First-principles data

| crystal | symmetry | case | theory | remark | result |
|---|---|---|---|---|---|
| 1T-Nb2CS2 | - | two-dimensional structure, 2 monolayers | PBE+D3(BJ) | - | mean distance to the closest neighbouring atom 2.326 Å; thickness excluding van der Waals radii 14.15 Å; average interlayer spacing 8.484 Å |
| orthorhombic Ag2CuAl2(001) surface | #71 | 20.4 Å thick film | PBE | - | mean distance to the closest neighbouring atom 2.668 Å; slab thickness d between the centres of the outermost atoms 18.83 Å; shortest interatomic distance 2.617 Å |
| TiIrSi2 | P21/m | (001) surface, 12.0 Å film | r²SCAN | - | mean distance to the closest neighbouring atom 2.413 Å; slab thickness d between the centres of the outermost atoms 11.32 Å; shortest interatomic distance 2.364 Å |
| tetragonal RhAl3(110) surface | #123 | 6.1 Å thick film | PBE | - | mean distance to the closest neighbouring atom 2.616 Å; slab thickness d between the centres of the outermost atoms 4.182 Å; shortest interatomic distance 2.545 Å |
| trigonal Al2AsBi(11-20) surface | #156 | 4.2 Å thick film | PBEsol | - | mean distance to the closest neighbouring atom 2.489 Å; slab thickness d between the centres of the outermost atoms 3.127 Å; shortest interatomic distance 2.412 Å |
| HfCoNiSi2 | I-4m2 | (100) surface, 3.7 Å film | PBEsol | - | mean distance to the closest neighbouring atom 2.241 Å; slab thickness d between the centres of the outermost atoms 2.996 Å; shortest interatomic distance 2.190 Å |
| rhombohedral lanthanum aluminum oxide(11-20) surface | - | 8.0 Å thick film | r²SCAN | - | mean distance to the closest neighbouring atom 1.961 Å; slab thickness d between the centres of the outermost atoms 7.364 Å; shortest interatomic distance 1.813 Å |
| α-NbPd3(100) surface | - | 3.9 Å thick film | PBEsol | - | mean distance to the closest neighbouring atom 2.603 Å; slab thickness d between the centres of the outermost atoms 2.307 Å; shortest interatomic distance 2.565 Å |
| lead difluoride (PbF2) | - | (001)-oriented film, ca. 8 Å thick, outermost lead exchanged for strontium | PBEsol | doubtful | mean distance to the closest neighbouring atom 2.399 Å; minimum distance d_min from a substitution site to any atom in the rest of the slab 2.351 Å |
| tetragonal IrPtAl2(110) surface | #123 | 8.2 Å thick film | PBE | - | mean distance to the closest neighbouring atom 2.604 Å; slab thickness d between the centres of the outermost atoms 6.342 Å; shortest interatomic distance 2.545 Å |
| SnPbO2 | P4/nmm | sheet, 3 layers | rev-vdW-DF2 | - | mean distance to the closest neighbouring atom 2.278 Å; thickness excluding van der Waals radii 12.52 Å; average interlayer spacing 5.065 Å |
| Pt2B | P63/mmc | (10-10) surface, 5.1 Å film | PBE | - | mean distance to the closest neighbouring atom 2.069 Å; slab thickness d between the centres of the outermost atoms 4.037 Å; shortest interatomic distance 2.063 Å |
| TiCrN2 | P4/mmm | (110) surface, 4.2 Å film | PBE | - | mean distance to the closest neighbouring atom 2.046 Å; slab thickness d between the centres of the outermost atoms 2.171 Å; shortest interatomic distance 2.000 Å |
| monoclinic PtPd2Hg(010) surface | #12 | 8.7 Å thick film | PBE | - | mean distance to the closest neighbouring atom 2.739 Å; slab thickness d between the centres of the outermost atoms 7.674 Å; shortest interatomic distance 2.673 Å |
| monoclinic TiGe2O6(001) surface | #5 | 17.3 Å thick film | PBEsol | - | mean distance to the closest neighbouring atom 1.748 Å; slab thickness d between the centres of the outermost atoms 15.03 Å; shortest interatomic distance 1.723 Å |
| hexagonal ScIn2GaO6(11-20) surface | #187 | 3.4 Å thick film | PBE | - | mean distance to the closest neighbouring atom 1.970 Å; slab thickness d between the centres of the outermost atoms 2.106 Å; shortest interatomic distance 1.829 Å |